Relaxed structures from a DFT study of Ag on Cd's site next to interstitial H in CdTe (F-43m)

They can include metastable forms, forms that only their symmetry keeps from distorting, and reference structures, such as a clean host or a free molecule. Many lattices were held, and may come from another functional. Learned potentials proposed many of the starting structures, and made any amorphous part.

A supercell with the defect (1 Ag, 31 Cd, 1 H and 32 Te atoms), relaxed in r2SCAN:
65
Lattice="0 0 13.1147 0 13.1149 0 -13.1149 0 0" pbc="T T T"
Cd -9.852 3.274 0.005
Cd -3.315 3.261 0.017
Cd -0.009 6.544 0.004
Cd -0.02 13.077 0.015
Te -11.496 1.638 1.641
Te -4.947 1.636 1.643
Te -8.204 4.922 1.632
Te -1.637 4.897 1.644
Te -11.466 8.184 1.631
Te -4.895 8.184 1.617
Te -1.639 11.442 1.642
Te -8.208 11.495 1.615
Ag -2.952 0.33 2.949
Cd -6.645 9.754 3.164
Cd -13.096 9.85 3.249
Cd -9.855 0.011 3.268
Cd -6.546 3.298 3.25
Cd -0.02 3.264 3.317
Cd -9.848 6.548 3.267
Cd -3.275 6.544 3.272
H -4.14 12.287 4.107
Te -8.208 1.664 4.899
Te -11.471 4.919 4.919
Te -4.914 4.918 4.919
Te -8.208 8.182 4.922
Te -1.609 8.183 4.899
Te -11.471 11.477 4.916
Te -1.639 1.637 4.952
Te -5.099 11.291 5.102
Cd -13.096 0.03 6.543
Cd -3.254 3.299 6.544
Cd -6.552 6.553 6.549
Cd -9.847 9.845 6.548
Cd -6.645 0.114 6.639
Cd -9.843 3.294 6.562
Cd -13.105 6.553 6.562
Cd -3.164 9.763 6.63
Te -11.465 1.648 8.21
Te -4.896 1.661 8.21
Te -8.189 4.923 8.198
Te -1.628 4.924 8.209
Te -11.464 8.196 8.197
Te -4.916 8.189 8.205
Te -8.208 11.471 8.211
Te -1.609 11.494 8.211
Cd -9.848 0.011 9.846
Cd -3.275 0.007 9.85
Cd -6.561 3.291 9.843
Cd -0.009 3.274 9.849
Cd -9.838 6.556 9.837
Cd -3.274 6.553 9.841
Cd -13.105 9.832 9.84
Cd -6.552 9.845 9.84
Te -8.204 1.646 11.472
Te -1.637 1.634 11.496
Te -11.473 4.916 11.478
Te -4.912 4.918 11.475
Te -8.189 8.195 11.47
Te -1.628 8.184 11.47
Te -11.471 11.474 11.474
Te -4.914 11.474 11.475
Cd -6.546 0.028 13.095
Cd -6.561 6.551 13.102
Cd -9.843 9.831 13.1
Cd -3.254 9.85 13.094

A supercell with the defect (1 Ag, 31 Cd, 1 H and 32 Te atoms), relaxed in HSE06:
65
Lattice="0 0 13.1147 0 13.1149 0 -13.1149 0 0" pbc="T T T"
Cd -9.848 3.276 0.002
Cd -3.312 3.269 0.01
Cd -0.007 6.548 0.002
Cd -0.01 13.081 0.006
Te -11.49 1.64 1.638
Te -4.945 1.647 1.632
Te -8.202 4.923 1.632
Te -1.636 4.902 1.641
Te -11.466 8.186 1.632
Te -4.896 8.187 1.617
Te -1.626 11.444 1.629
Te -8.207 11.495 1.616
Ag -2.917 0.361 2.917
Cd -6.544 3.296 3.249
Cd -6.654 9.746 3.164
Cd -13.1 9.853 3.249
Cd -9.855 0.01 3.269
Cd -0.01 3.273 3.312
Cd -9.848 6.548 3.265
Cd -3.275 6.544 3.271
H -4.169 12.247 4.151
Te -1.626 1.649 4.949
Te -8.207 1.663 4.899
Te -11.467 4.923 4.92
Te -4.914 4.919 4.918
Te -8.212 8.178 4.925
Te -1.611 8.184 4.9
Te -11.472 11.477 4.916
Te -5.124 11.265 5.128
Cd -13.099 0.03 6.541
Cd -3.253 3.297 6.54
Cd -9.85 9.844 6.549
Cd -6.654 0.114 6.648
Cd -9.843 3.291 6.56
Cd -6.554 6.548 6.551
Cd -13.106 6.553 6.561
Cd -3.164 9.75 6.644
Te -11.466 1.647 8.207
Te -4.896 1.661 8.207
Te -8.192 4.92 8.199
Te -1.629 4.924 8.206
Te -11.467 8.196 8.198
Te -4.921 8.182 8.212
Te -8.212 11.468 8.215
Te -1.611 11.494 8.209
Cd -9.847 0.013 9.845
Cd -3.275 0.008 9.849
Cd -6.56 3.29 9.842
Cd -0.007 3.276 9.845
Cd -9.839 6.556 9.837
Cd -3.27 6.55 9.843
Cd -13.106 9.833 9.84
Cd -6.554 9.843 9.845
Te -8.202 1.646 11.471
Te -1.636 1.637 11.491
Te -11.474 4.916 11.477
Te -4.914 4.922 11.472
Te -8.192 8.195 11.473
Te -1.629 8.187 11.469
Te -11.467 11.473 11.47
Te -4.914 11.475 11.474
Cd -6.543 0.029 13.097
Cd -6.56 6.552 13.103
Cd -9.843 9.833 13.102
Cd -3.253 9.853 13.096

A supercell with the defect (1 Ag, 31 Cd, 1 H and 32 Te atoms), relaxed in PBEsol:
65
Lattice="0 0 13.1147 0 13.1149 0 -13.1149 0 0" pbc="T T T"
Cd -9.847 3.277 0.002
Cd -3.306 3.267 0.012
Cd -0.006 6.549 0.001
Cd -0.014 13.085 0.009
Te -11.489 1.64 1.639
Te -4.928 1.634 1.645
Te -8.199 4.919 1.635
Te -1.635 4.903 1.642
Te -11.468 8.188 1.632
Te -4.897 8.186 1.62
Te -8.206 11.493 1.618
Te -1.64 11.46 1.641
Ag -2.968 0.311 2.967
Cd -6.542 3.291 3.249
Cd -6.646 9.754 3.176
Cd -13.104 9.855 3.247
Cd -9.855 0.009 3.27
Cd -0.014 3.27 3.308
Cd -9.849 6.547 3.264
Cd -3.277 6.546 3.272
H -4.132 12.299 4.094
Te -1.64 1.637 4.933
Te -8.206 1.661 4.9
Te -11.471 4.919 4.92
Te -4.913 4.915 4.918
Te -8.212 8.177 4.924
Te -1.611 8.184 4.901
Te -11.474 11.478 4.916
Te -5.106 11.28 5.113
Cd -13.104 0.032 6.539
Cd -3.253 3.293 6.54
Cd -6.554 6.55 6.549
Cd -9.849 9.846 6.547
Cd -6.646 0.102 6.639
Cd -9.842 3.292 6.56
Cd -13.106 6.554 6.561
Cd -3.172 9.761 6.632
Te -11.468 1.646 8.206
Te -4.897 1.659 8.207
Te -8.19 4.92 8.199
Te -1.629 4.922 8.206
Te -11.466 8.196 8.198
Te -4.919 8.184 8.209
Te -8.212 11.469 8.216
Te -1.611 11.493 8.209
Cd -9.849 0.014 9.846
Cd -3.277 0.006 9.848
Cd -6.561 3.289 9.841
Cd -0.006 3.278 9.844
Cd -9.838 6.557 9.836
Cd -3.273 6.551 9.842
Cd -13.106 9.833 9.839
Cd -6.553 9.845 9.843
Te -8.199 1.644 11.474
Te -1.635 1.636 11.49
Te -11.472 4.916 11.477
Te -4.913 4.917 11.476
Te -8.19 8.194 11.473
Te -1.629 8.187 11.471
Te -11.471 11.474 11.475
Te -4.913 11.475 11.478
Cd -6.542 0.029 13.103
Cd -6.561 6.552 13.104
Cd -9.842 9.833 13.101
Cd -3.253 9.853 13.1

A supercell with the defect (1 Ag, 31 Cd, 1 H and 32 Te atoms), relaxed in RPBE:
65
Lattice="0 0 13.1147 0 13.1149 0 -13.1149 0 0" pbc="T T T"
Cd -9.857 3.271 0.008
Cd -3.324 3.258 0.021
Cd -0.012 6.541 0.007
Cd -0.023 13.066 0.017
Te -11.504 1.638 1.641
Te -4.954 1.629 1.65
Te -8.206 4.922 1.63
Te -1.638 4.89 1.645
Te -11.464 8.182 1.627
Te -4.892 8.181 1.616
Te -1.645 11.434 1.648
Te -8.212 11.5 1.612
Ag -2.948 0.331 2.947
Cd -13.091 9.846 3.249
Cd -6.64 9.761 3.157
Cd -9.861 0.011 3.267
Cd -6.55 3.303 3.251
Cd -0.023 3.261 3.328
Cd -3.275 6.54 3.271
Cd -9.846 6.55 3.269
H -4.14 12.29 4.104
Te -8.212 1.666 4.894
Te -11.47 4.92 4.92
Te -4.915 4.918 4.92
Te -8.204 8.186 4.918
Te -1.606 8.18 4.894
Te -11.472 11.476 4.918
Te -1.645 1.631 4.96
Te -5.105 11.285 5.108
Cd -13.091 0.03 6.547
Cd -3.255 3.304 6.549
Cd -6.551 6.559 6.548
Cd -9.84 9.847 6.546
Cd -6.64 0.122 6.632
Cd -9.841 3.296 6.563
Cd -13.103 6.555 6.564
Cd -3.152 9.769 6.624
Te -11.464 1.651 8.212
Te -4.892 1.663 8.212
Te -8.187 4.926 8.197
Te -1.626 4.925 8.212
Te -11.46 8.198 8.195
Te -4.912 8.194 8.199
Te -8.204 11.475 8.208
Te -1.606 11.499 8.214
Cd -9.846 0.009 9.843
Cd -6.562 3.291 9.841
Cd -9.839 6.556 9.838
Cd -3.278 6.555 9.839
Cd -13.103 9.83 9.838
Cd -6.551 9.846 9.834
Cd -3.275 0.008 9.854
Cd -0.012 3.272 9.853
Te -8.206 1.649 11.471
Te -1.638 1.633 11.503
Te -11.474 4.915 11.478
Te -4.912 4.918 11.475
Te -8.187 8.196 11.467
Te -1.626 8.182 11.468
Te -11.47 11.473 11.473
Te -4.915 11.473 11.476
Cd -6.55 0.027 13.091
Cd -6.562 6.552 13.102
Cd -9.841 9.83 13.098
Cd -3.255 9.845 13.089
